Calculated properties

r2SCAN run on tetragonal CrPd2Pt5 (space group I4/mmm, No. 139) finished: mean Bader atomic volume of chromium = 9.2 Å^3, mean Bader atomic volume of palladium = 14.3 Å^3, mean Bader atomic volume of platinum = 16.4 Å^3
r2SCAN+U+rVV10 run on trigonal Rb3Hg2MnCl9 (space group P-3m1, No. 164) finished: mean Bader atomic volume of rubidium = 29.6 Å^3, mean Bader atomic volume of mercury = 18.7 Å^3, mean Bader atomic volume of manganese = 10.8 Å^3, mean Bader atomic volume of chlorine = 30.9 Å^3